Calculated properties

vdW-DF2 predicts that the HfI4/RuO2(110) adsorption system with a bare substrate (coverage 0.85 per nm², reacted: split into HfI3 (on O and Ru) and I (on Ru), 1 Hf-I bond opened) (remark: the same calculation in r2SCAN+rVV10 missed its lab check; other products may be lower) has a reactive adsorption energy from the gas (negative if exothermic) of -4.09 eV. HSE06 predicts that a Co-on-Si substitution in zinc-blende Si0.5Ge0.5 (alloy with ordered site occupancy, spin-only moment 2 μ_B at charge state -1, 3 μ_B at charge state -2) (remark: such values missed their lab check) has an emission width at 0 K (electron capture at charge -1) of 0.09 eV and an emission width at 0 K (hole capture at charge -2) of 0.07 eV. r²SCAN+rVV10 gives the reaction O-H* + HfCp(NMe2)3 → O-Hf(NMe2)3* + CpH (HfCp(NMe2)3 = (cyclopentadienyl)tris(dimethylamido)hafnium) on methylated amorphous SiO2 with 2.8 Si-CH3/nm² and 1.4 OH/nm² (model of SiOCH) (1.45 nm² surface unit cell) (remark: not checked against measurements; one patch of a glass that a learned potential made; the gaseous product is hardly bound there; the slab may have a lower form) a reaction energy (from the separated reactants to the adsorbed products) of -0.49 eV. PBE0-D3(BJ)//ωB97X-D3(BJ) gives gaseous GaCl(OiPr) (name: chloro(isopropoxo)gallium) (remark: not checked against measurements; the ion is at best metastable) an adiabatic ionization energy of 7.46 eV. CCSD(T)//ωB97X-D3(BJ) gives the gas-phase dissociative ionization e⁻ + RhMeF → RhF⁺ + CH3 + 2 e⁻ (remark: not checked against measurements) a thermochemical threshold energy at 0 K of 11.36 eV. rev-vdW-DF2 predicts that Ti(CH3NCH2)(N(CH3)2)3 adsorbed on Al-terminated Al3Ti(110) has a shortest bond from adsorbate Ti to surface Al of 3.05 Å, a shortest bond from adsorbate C to surface Al of 2.15 Å, a shortest bond from adsorbate N to surface Al of 1.96 Å, a Ti-C bond length within the adsorbate of 2.43 Å, a longest Ti-N bond length within the adsorbate of 2.31 Å and a longest C-N bond length within the adsorbate of 1.48 Å. r²SCAN+rVV10 gives one He atom in SiCO glass without hydrogen (carbon content 9 at.%, represented by Si42C10O64) (transition state, bottleneck of one cell, ring atoms: 12 Si, 1 C and 11 O, center to nearest atom of unperturbed glass: 2.86 Å, shortest contact: 2.87 Å for He–O) (remark: the glass is a bond-switching model; the top is approximate, as no saddle converged) a harmonic wavenumber of the guest with the glass held still (highest mode) of 150 cm-1 and a harmonic wavenumber of the guest with the glass held still (2nd highest mode) of 80 cm-1. LAK + Landauer transport gives Al at the grain boundary of a Σ5 (001) twist bicrystal of fcc Rh (on Rh sites, solute coverage 1.38 atoms/nm²) (remark: the same calculation in r2SCAN missed its lab check on pure metals' clean boundaries; may not be converged) a specific resistance added to the clean boundary's of 0.045 fΩ m², a specific resistance of 0.420 fΩ m², a mean electron reflection probability of 50.2 % and a Landauer conductance per area of 1.195 ×10¹⁵ S/m². harmonic transition-state theory on rev-vdW-DF2 gives the reaction WOCl4* + SiH3* → WOCl3* + SiH3Cl* on Si-terminated tetragonal WSi2(112) (remark: this method missed its lab check on barriers; the surface itself rearranges; further bonds break past the saddle) a log10 of the backward rate constant in s⁻¹ (300 °C, per site at unit coverages) of 2.7. optB88-vdW//rev-vdW-DF2 gives the reaction Ir(Me-amd)(CO)* → Ir(CO)* + Me-amd* on Ir(111) (Me-amd: N,N'-dimethylacetamidinate) (remark: the same calculation in rev-vdW-DF2 missed its lab check) an activation barrier from the adsorbed reactant of 0.19 eV. r²SCAN+rVV10 with PBEsol's Born charges and ε∞ gives a TiO2/SnO2 superlattice (rutile phase, (100) stacking) (1 and 3 cation planes in turn, stress-free, space group P2, the ideal rutile cell's axes, single domain at 0 K and fixed strain) (remark: this method missed its lab check; undoped rutile TiO2 comes out much too soft) a mean static permittivity of 17.4, a static permittivity normal to the layers of 15.1, a static permittivity along a of 15.1, a static permittivity along b of 16.8 and a static permittivity along c of 20.2. r²SCAN+rVV10 gives the reaction Hf-O + NH3 → Hf-NH2 + H-O of one molecule with one Hf-O bond in non-crystalline HfO2 (bond selected as typical, Hf–O distance 2.04 Å, first shell of 6 O for the attacked Hf and 3 Hf for the leaving O, Hf–O–Hf angles involving the bond 103°, 140°) (remark: not checked against measurements; a learned potential made the glass; other bonds change too; the search is unsure in glasses with a metal; counted from a lower form of the glass) an energy of the molecule beside the bond before it reacts (relative to the free gas and the empty glass) of 0.25 eV.